We ran transition-state theory on optB88-vdW//r2SCAN+rVV10 on PCl3 adsorbed on amorphous SiO2 with 4.1 OH per nm² (1.45 nm² cell, gas at 10 Pa) (remark: not checked against measurements; one patch of a glass that a learned potential made; the slab has a lower form) and found that its log10 of the equilibrium fractional coverage by the intact molecule at 250 °C, ignoring reactions is -4.8. When (cyclopentadienyl)trimethoxohafnium adsorbed on a full inhibitor layer of bis(dimethylamino)dimethylsilane (bound by SiMe2(NMe2)2 → SiC4H12N* + C2H6N*; 1.3 per nm²), less one molecule per cell, on W(110) (clean surface) (1.48 nm² cell, gas at 10 Pa) is calculated with transition-state theory on optB88-vdW//r2SCAN+rVV10 (remark: not checked against measurements; with estimated vibrations), the log10 of the equilibrium fractional coverage by the intact molecule at 250 °C, ignoring reactions is 0.0. When RuO4 adsorbed on a full inhibitor layer of HCOOH (bound by HCOOH + NH2* → CHO2* + NH3; 4.3 per nm²), less one molecule per cell, on amorphous Si3N4 surface with 4.3 NH2 nm⁻² and 4.3 NH nm⁻² (1.16 nm² cell, gas at 10 Pa) is calculated with transition-state theory on rev-vdW-DF2//r2SCAN+rVV10 (remark: not checked against measurements; one patch of a glass that a learned potential made; the slab has a lower form; with estimated vibrations), the log10 of the equilibrium fractional coverage by the intact molecule at 250 °C, ignoring reactions is -7.2.